DFT results

crystal, symmetry, system, theory, remark, result
Rh(EtCp) adsorbed on Rh(211), -, -, optB88-vdW//rev-vdW-DF2, the same calculation in rev-vdW-DF2 missed its lab check, "E_f [reference phases: Rh(s), CH₄(g), H₂(g)] 4.71 eV"
otherwise hydrogen-terminated 4H-SiC(0001̄) surface with steps one bilayer high, -, "reaction SiHCl3(g) → SiHCl2* + Cl* (dissociative adsorption; SiHCl2 goes to the C atom and Cl to the Si atom) at an atom of a step's edge and a top atom bonded to it (bare Si and bare C), surface supercell of 2.62 nm²", RPBE//r2SCAN+rVV10, not checked against measurements, E_ads of the unreacted molecule (negative = bound) 0.23 eV; ΔE_rxn from the separated reactants to the product -2.07 eV
monoclinic HfO2, P21/c, "Sn on Hf's site next to a vacancy of O, charge +1, spin 1/2, on the O site with 3 Hf at a mean 2.08 Å, about C1 symmetry, nucleus: O with 3 Hf at 2.14 to 2.21 Å and 1 Sn at 2.18 Å, 2.18 Å from the atom with the most spin", HSE06, this charge is never the stable one, principal component of A(¹⁷O) with the smallest absolute value -53.5 MHz; ¹⁷O A-tensor eigenvalue of intermediate magnitude -53.7 MHz; oxygen-17 hyperfine interaction tensor eigenvalue farthest from zero -94.9 MHz; core contribution to the ¹⁷O Fermi contact term 10.8 MHz
non-crystalline Si₄O₅N₂, -, "one CH4 molecule, transition-state structure in a ring of 8 Si, 3 N and 5 O atoms at the bottleneck of a single cell, with a closest contact of 2.10 Å (H–O), centered 1.9 Å from the nearest atom in the unperturbed amorphous network", r2SCAN+rVV10, a learned potential made the glass, harmonic vibrational frequency of the guest's 7th highest mode with the glass atoms frozen 1350 cm-1; harmonic vibrational frequency of the guest's 8th highest mode with the glass atoms frozen 1340 cm-1; harmonic vibrational frequency of the guest's 9th highest mode with the glass atoms frozen 1300 cm-1; harmonic vibrational frequency of the guest's 10th highest mode with the glass atoms frozen 560 cm-1; harmonic vibrational frequency of the guest's 11th highest mode with the glass atoms frozen 440 cm-1; harmonic vibrational frequency of the guest's 12th highest mode with the glass atoms frozen 400 cm-1
Co(CO)₃(NO) adsorbed on silicon (100)-(2×1) terminated with one H per dimer atom, -, "non-dissociative adsorption, θ = 0.85 nm⁻²", r2SCAN+rVV10, "at best metastable, as a reacted form is lower in r2SCAN+rVV10", adsorption-induced deformation energy of the surface 0.01 eV; adsorbate preparation energy 0.01 eV; adsorbate-surface interaction energy E_int at the adsorbed geometry -0.34 eV; nonlocal dispersion component of E_ads -0.28 eV
dissociation of adsorbed SiH₃CH₂CHCH₂ into adsorbed SiH₂CH₂CHCH₂ and H on the Co/Si-terminated CoSi(100) surface, -, -, optB88-vdW//rev-vdW-DF2, "the same calculation in rev-vdW-DF2 missed its lab check; the barrier may be too low, as DFT didn't follow the whole path; it probably has a faster way to split", barrier height from the adsorbed reactant to the transition state 0.31 eV; transition-state energy referenced to the vapour-phase reactant -1.78 eV
AlF_ads on ruthenium (0001), -, -, detailed balance with unit sticking on optB88-vdW//rev-vdW-DF2, the same calculation in rev-vdW-DF2 missed its lab check on binding energies, log10 k_des(200 °C) in s⁻¹ -13.9; log10 k_des(300 °C) in s⁻¹ -8.8; log10 k_des(400 °C) in s⁻¹ -5.3
NH₃-mediated Si–O bond scission in the SiO₂ model cluster Si(OSiH₃)F₂-OSiH₃ in water, -, "associative pathway, 3 additional explicit waters, etchant concentration 1 mol/L", LC-ωPBE-D3(BJ)/SMD//B3LYP-D4, this method missed its lab check, "ΔGRC relative to isolated reactants (T = 25 °C) 34.2 kJ mol⁻¹; Gibbs free energy change at 25 °C from the separated reactants to transition state 1 (Si-N bond-forming step) 49.4 kJ mol⁻¹; relative Gibbs energy of intermediate 1 (adduct, 25 °C, separated reactants = 0) 14.0 kJ mol⁻¹; G(TS2) − ΣG(isolated reactants) for the Si–O bond-forming step at 25 °C 38.9 kJ mol⁻¹; ΔG(separated reactants → adduct Int2) at 25 °C 19.4 kJ mol⁻¹; relative free energy of TS3 (3 H transfers, 25 °C, isolated reactants = 0) 43.3 kJ mol⁻¹"
amorphous In-Ga-Zn oxide (In:Ga:Zn = 5:1:6), -, "Zn atom (bonded to 4 O; 3.78 Å from the defect) at an O vacancy holding one H (charge +1; as H on metal; the missing O was bonded to 2 In and 2 Zn; nearest metals Zn at 2.0 Å, In at 2.3 Å, Zn at 2.4 Å, In at 2.5 Å and Zn at 2.9 Å)", r²SCAN, "not checked against measurements; a learned potential made the glass; without the cell's charged background, about 0.2 eV higher per unit of positive charge; with the core hole its sign may differ", "initial-state Zn 1s core-level binding energy shift relative to the Zn average in the defect-free film -0.05 eV; initial-state contribution to the Zn 1s binding energy shift, referenced to the same atom with no defect present 0.14 eV"
O vacancy in TiN(001)/a-HfO₂/TiN(001), -, "3-fold Hf-coordinated site in a-HfO₂, 7.2 Å from the electrode's outermost plane at interface 2, 8.6×10¹³ cm⁻²", r²SCAN, one site in one model; only metastable here; includes a wider rearrangement of the stack; not checked against measurements, "defect formation energy at the electrode Fermi level, referenced to O₂ molecules 6.31 eV; energy cost of moving oxygen from this site to an interstitial site deep in the electrode (negative when favourable) 7.90 eV; E_scav(O), this site → pre-existing V_N in the electrode (negative = exothermic) 1.68 eV; energy to move O from this site to the nearer interface (negative if favorable) 1.53 eV"
regular Si-Si bond with added F near the interface of SiO2 on Si(001), -, 0.2 angstroms inside the SiO₂ (amorphous) from interface 2, HSE06, one site in one model; the passivant doesn't stay bonded at the defect; this method missed its lab check, "a_iso (29Si, atom with the most spin, q = 0) -178.8 MHz"
amorphous InGaZnO4, -, "Ga atom (neighbours O at 1.81, 1.81, 1.86 and 1.88 Å; nearest metal Ga at 2.85 Å; 2.46 Å from the defect) at interstitial H (charge 0; as H on metal; nearest metals Zn at 2.0 Å, Ga at 2.5 Å, Zn at 2.6 Å, Ga at 2.8 Å and Ga at 3.2 Å)", HSE06 on r2SCAN geometries, a learned potential made the glass; the structure isn't a minimum in HSE06; this method's Ga and In couplings were 30 to 70% too small in two measured radicals; the isotropic part lacks core polarization; this form is never the stable one in HSE06, isotropic hyperfine parameter for ⁶⁹Ga -48.7 MHz; smallest-magnitude principal value of the ⁶⁹Ga hyperfine tensor -44.9 MHz; principal ⁶⁹Ga HFCC (middle in magnitude) -50.3 MHz; largest-magnitude principal value of the ⁶⁹Ga hyperfine tensor -50.8 MHz
Si3Ge (P-4m2) with Te on 4.17% of the Si sites (1.5×10²¹ cm⁻³), -, "ordered alloy, periodic array of neutral dopants, site beside 2 Si and 2 Ge, at the undoped r2SCAN lattice, site symmetry mm2, no spin-orbit coupling", TASK on r2SCAN geometries, "not checked against measurements; another form is close in energy, and other methods may prefer it", energy of the conduction valley at 0.33 of the way from Γ to Z relative to the band edge (undoped host) 0.254 eV; change on doping in the energy of the conduction valley at 0.33 of the way from Γ to Z relative to the band edge -0.207 eV
gaseous ReF6, -, name: rhenium hexafluoride, r2SCAN-D4//ωB97X-D3(BJ), not checked against measurements, vertical ionization energy 10.70 eV; ionization energy (adiabatic) 10.57 eV; vertical electron affinity 3.42 eV; EA (adiabatic) 3.84 eV; anion vertical detachment energy 4.24 eV
gas-phase dissociative ionization e⁻ + HfCp(NMe2)3 → HfCp(NMe2)2⁺ + NMe2 + 2 e⁻, -, -, PBE0-D3(BJ)//ωB97X-D3(BJ), not checked against measurements, thermodynamic threshold energy at 0 K 8.95 eV
aqueous cleavage of the Ge-O bond of Ge(GeH3)3-OH (a cluster model of germanium) by HF2⁻, -, "associative pathway, 3 additional explicit waters, etchant concentration 1 mol/L", r2SCAN-D4/SMD//B3LYP-D4, this method missed its lab check; the change with temperature is unreliable, log10 of the pseudo-first-order Eyring rate constant per bond in s⁻¹ at 80 °C and 1 mol/L etchant 4.5
"substrate-free ZrO₂ film 5 cation layers thick, cut parallel to the (101) plane of the tetragonal P42/nmc crystal", -, "orientation given for a 3.6 × 3.6 × 5.2 Å bulk cell, each surface carrying 4 adsorbed H₂O per 45 Å²", r2SCAN on r2SCAN+rVV10 geometries, not checked against measurements; sensitive to the arrangement of H, absolute vacuum-level difference between the two surfaces 0.00 eV
reactant complex of the gas-phase abstraction Ru(cymene)(tmm) + OH → Ru(cyclo[C(C(CH3)2)CHCHC(CH3)CHCH])(tmm) + H2O, -, "doublet; cymene: p-cymene, tmm: trimethylenemethane", r2SCAN-D4//ωB97X-D3(BJ), not checked against measurements, "H(298 K) − ΣH(free reactants, 298 K) -157.1 kJ mol⁻¹"
amorphous SiO₂ surface with Si-CH₃ species at an areal density of 4.1 nm⁻², -, "Si atom (in a molecule with no bond to the surface; bonded to 3 O and C) of intact adsorbed SiPh(OMe)3, adsorption density 0.69 nm⁻²", r2SCAN+rVV10, "one small patch, and a learned potential made the glass", length of the shortest silicon–oxygen bond 1.63 angstrom; d_max(Si–O) 1.64 angstrom; internuclear distance of the silicon-carbon bond 1.85 angstrom; vertical offset Δz from the highest non-H atom of the pre-adsorption surface 1.4 angstrom
interstitial H in the subsurface of Al/Rh-terminated RhAl(110), -, "least strongly bound atom of the H adlayer (10.6 nm⁻², 8 per cell), lowest-energy site at a depth of 2.15 to 4.3 Å, other adatoms remaining on the surface", RPBE on rescaled rev-vdW-DF2 geometries, the same calculation in rev-vdW-DF2 missed its lab check on pure metals, ΔE relative to on-surface H 1.35 eV
isolated Sc⁰–Br⁰ atom pair, -, "energies in the center-of-mass system, collision at zero impact parameter, lowest state found", scalar-relativistic LDA, not checked against measurements, internuclear separation at closest approach for E = 1000 eV 0.542 angstrom; internuclear separation at closest approach for E = 3000 eV 0.3759 angstrom
random hcp Ru0.833Mo0.167 alloy, -, -, r²SCAN, -, mean QTAIM (Bader) charge of Mo 0.72 e; mean QTAIM (Bader) charge of Ru -0.14 e
surface reaction SiF₂_ads → SiF_ads + F_ads on single-crystal Mo(111), -, -, optB88-vdW//rev-vdW-DF2, not checked against measurements, ΔE of reaction with adsorbates at infinite separation -0.27 eV
oxidation of the Ge–H bond in the Ge cluster model Ge(GeH₃)₃-H by H₂O₂ in aqueous solution, -, "oxidation in a single elementary step, 1 molar etchant, 3 more waters included explicitly", ωB97M-V/C-PCM//B3LYP-D4, "this method missed its lab check; the change with temperature is unreliable; B3LYP-D4 and ωB97M-V disagree, so the saddle may be misplaced; probably too high, as this functional overestimates saddles with a long O-O bond; ωB97M-V's barriers for Ge and SiGe are far above those from measured etch rates", log10 of the pseudo-first-order Eyring rate constant per bond in s⁻¹ at 80 °C and 1 mol/L etchant -12.8
"Si-N hydrolysis in Si(OSiH₃)₂(NH₂)-NHSiH₃ (SiON cluster model, aqueous, H₃PO₄-assisted)", -, "associative pathway, 3 additional explicit waters, etchant concentration 1 mol/L", ωB97M-V/SMD//B3LYP-D4, "this method missed its lab check; the change with temperature is unreliable; probably overstates the barrier, as another protonated group would leave first; ωB97M-V's Si-N barriers are far below those from measured etch rates", activation free energy at 80 °C (largest rise from the reactants or any earlier minimum) 44.6 kJ mol⁻¹; log10 of the pseudo-first-order Eyring rate constant per bond in s⁻¹ at 80 °C and 1 mol/L etchant 6.3; activation free energy at 160 °C (largest rise from the reactants or any earlier minimum) 51.6 kJ mol⁻¹; log10 of the pseudo-first-order Eyring rate constant per bond in s⁻¹ at 160 °C and 1 mol/L etchant 6.7
gaseous TiCl2(OH)2, -, name: dichlorodihydroxotitanium, PBE0-D3(BJ)//ωB97X-D3(BJ), not checked against measurements, vertical ionization energy 10.97 eV; ionization energy (adiabatic) 10.39 eV; vertical electron affinity 1.07 eV; EA (adiabatic) 1.79 eV; anion vertical detachment energy 2.44 eV
single Ni atom on freestanding pristine monolayer PtSe₂ in the 1T phase, -, -, RPBE on r2SCAN+rVV10 geometries, the same calculation in r2SCAN+rVV10 missed its lab check, "E_bind at the most favourable binding site, free-atom reference, positive when bound 2.06 eV"
aqueous half-reaction [RuO2F(OH)2]⁻ + H2O + 2 H⁺ + 2 e⁻ ⇌ [RuF(OH)4(H2O)]⁻, -, -, ωB97M-V/SMD//B3LYP-D4 with 12 explicit outer waters, "the method's mean absolute error on like measurements is 0.19 V; a closed shell was kept, though an open one is lower; a structure keeps a stray imaginary mode", E°_red (vs. SHE) 1.43 V
gas-phase dissociation HfCpMe3⁻ → HfMe3⁻ + Cp, -, -, ωB97M-V//ωB97X-D3(BJ), not checked against measurements; the ion is at best metastable, dissociation energy D_0 4.08 eV
AlH₂Br(ads) → AlH₂(ads) + Br(ads) on Al-terminated γ-TiAl(110), -, -, optB88-vdW//rev-vdW-DF2, the same calculation in rev-vdW-DF2 missed its lab check; a bond is so stretched that an adsorbate may be little more than its pieces, barrier height from the adsorbed reactant to the transition state 0.46 eV
gas-phase electron-impact dissociative ionization AsCl₂(SH) + e⁻ → SH⁺ + AsCl₂ + 2e⁻, -, -, B2GP-PLYP-D3(BJ)//ωB97X-D3(BJ), not checked against measurements, thermodynamic threshold energy at 0 K 12.74 eV
HfZrO4, Cmmm, "B on O's site, on the 4j site with 2 Hf + 1 Zr neighbours at a mean 2.10 Å", DD-RSH-CAM, an unsure finite-size correction; a charge may not be stable, emission FWHM at room temperature for hole capture in charge state +4 0.71 eV